Task: estimate the vdW-DF result for Mo₂S₈TiV [P1̄, No. 2] (remark: doubtful: the cell and its end members may not have kept one structure).
Answer: alloy formation enthalpy from the C2/m parent compounds VMoS₄ and TiMoS₄ 3.106 meV/atom